Simulation summary

When Na2LiInBr4 (space group Cmcm, #63) is calculated with r2SCAN+rVV10, the energy above hull is 40 meV/atom, the cohesive energy is 3.04 eV/atom and the density is 3.68 g/cm³. When CaSc5Bi6 (space group C2/m, #12) is calculated with r2SCAN+rVV10, the resistivity times mean free path along worst axis is 42.4 ×10⁻¹⁶ Ω m². We ran HSE on NbVMoO6 (space group C2/c) and found that its calculated least direct gap is 1.13 eV. We ran r²SCAN on MgTi4(PO4)6 (space group R-3) and found that its field gradient Vzz (Mg) is -1.19 ×10²¹ V/m², its field gradient's asymmetry (Mg) is 0.00, its quadrupole coupling size (Mg) is 5.71 MHz, its highest NQR line (Mg) is 1.71 MHz, its field gradient Vzz (P) is -1.70 ×10²¹ V/m² and its field gradient's asymmetry (P) is 0.91. We ran r²SCAN on MgRhGa (space group P-62m) and found that its electrons per atom (filled shells, Rh 4d) is 8.7, its band centre from the Fermi level (filled shells, Rh 4d) is -2.44 eV, its electrons per atom (filled shells, Ga 4s) is 1.2, its band centre from the Fermi level (filled shells, Ga 4s) is -6.99 eV, its electrons per atom (filled shells, Ga 4p) is 2.4 and its band centre from the Fermi level (filled shells, Ga 4p) is -3.62 eV. When Ca3MnGa3Ge2 (space group P-62m, #189) is calculated with r²SCAN, the field gradient Vzz (Ca) is 1.58 ×10²¹ V/m², the field gradient's asymmetry (Ca) is 0.71, the quadrupole coupling size (Ca) is 1.56 MHz, the highest NQR line (Ca) is 0.316 MHz, the field gradient Vzz (Mn) is -3.67 ×10²¹ V/m² and the field gradient's asymmetry (Mn) is 0.29. When C28H28N4O2S2 (space group P-1, #2) is calculated with r2SCAN+rVV10, the field gradient Vzz (O) is 16.8 ×10²¹ V/m², the field gradient's asymmetry (O) is 0.47, the quadrupole coupling size (O) is 10.4 MHz, the highest NQR line (O) is 3.00 MHz, the field gradient Vzz (S) is 20.4 ×10²¹ V/m² and the field gradient's asymmetry (S) is 0.77. We ran r²SCAN on Pd4AuSn (space group C2/m, #12) and found that its interband ε2 (3 eV) is 9.7 and its interband ε2 (5 eV) is 5.9. When BaPdAuGaSn (space group P4/nmm, #129) is calculated with r²SCAN, the states at the Fermi level per eV per atom of its element (Ba 5d) is 0.29, the states at the Fermi level per eV per atom of its element (Pd 4d) is 0.19, the states at the Fermi level per eV per atom of its element (Au 5d) is 0.082, the states at the Fermi level per eV per atom of its element (Ga 4s) is 0.047, the states at the Fermi level per eV per atom of its element (Ga 4p) is 0.42 and the states at the Fermi level per eV per atom of its element (Sn 5s) is 0.058. When potassium tetraamidozincate (space group P21/c, #14) is calculated with r²SCAN, the mean Bader basin volume (K) is 20.2 Å³, the mean Bader basin volume (Zn) is 12.4 Å³, the mean Bader basin volume (N) is 17.9 Å³ and the mean Bader basin volume (H) is 4.7 Å³. We ran r²SCAN on Ti10FeAs5 (space group I422) and found that its net magnetic moment is 0.00 μB/atom. When Sr5As2P6 (space group C2/m) is calculated with r2SCAN+rVV10, the electron mass (at 2° from [101]) is 0.33 m_e, the electron mass (along b) is 0.60 m_e and the electron mass (at 6° from [10−1]) is 0.85 m_e. We ran r²SCAN on CuIn4 (space group I4/mmm, #139) and found that its interband ε2 (0.5 eV) is 92, its interband ε2 (0.75 eV) is 82, its interband ε2 (1 eV) is 55, its interband ε2 (1.25 eV) is 39, its interband ε2 (1.5 eV) is 47 and its interband ε2 (2 eV) is 20. We ran r²SCAN on Ba3PdSn2O9 (space group P-3m1) and found that its volume is 13.8 Å³/atom. We ran r²SCAN on Ba2RhIrGa6 (space group C2/m, #12) and found that its calculated band gap with spin-orbit coupling is 0.00 eV. When Na3NpF7 (space group Cm) is calculated with r2SCAN+U, the sizes of spin moments (with spin-orbit coupling, Np) is 2.45 μB and the net spin moment (with spin-orbit coupling) is 2.86 μB per formula unit. Measurements on MgS (Fm-3m) find a formation enthalpy of -346 kJ/mol (298.15 K). We ran r2SCAN+rVV10 on MgS (space group P63/m) and found that its formation energy is -1.55 eV/atom. We ran r²SCAN on Sr3OsN3 (space group Cmcm, #63) and found that its net magnetic moment is 0.00 μB/atom. We ran r²SCAN on Ag3Sn4 (space group C2/m, #12) and found that its plasma frequency is 6.39 eV, its rms Fermi velocity is 10.2 ×10⁵ m/s, its resistivity times mean free path is 12.9 ×10⁻¹⁶ Ω m², its lowest plasma frequency is 5.98 eV, its highest plasma frequency is 6.79 eV and its resistivity times mean free path along best axis is 11.4 ×10⁻¹⁶ Ω m². When AgIn5S8 (space group P-42m, #111) is calculated with r2SCAN+rVV10 shifted to the HSE06 gap, the refractive index at long wavelengths is 2.41, the electronic permittivity is 5.80, the refractive index at 589 nm is 2.64, the birefringence at long wavelengths is 0.038, the birefringence at 589 nm is 0.171 and the onset of direct absorption at 1 per μm is 1.89 eV. We ran HSE on Gd7YO12 (space group I212121) and found that its calculated least direct gap is 5.24 eV. We ran r²SCAN on NaPO2F2 (space group P-1, #2) and found that its calculated band gap is 6.10 eV. We ran r2SCAN+rVV10 on Ba5Bi4 (space group Cmce, #64) and found that its formation energy is -1.19 eV/atom. We ran r2SCAN+rVV10 on La6SbSe3S2 (space group C2/m) and found that its elastic constant (C44) is 78.7 GPa, its elastic constant (C55) is 31.3 GPa, its elastic constant (C66) is 25.1 GPa, its elastic constant (C15) is 24.2 GPa, its elastic constant (C25) is -13.2 GPa and its elastic constant (C35) is -10.9 GPa.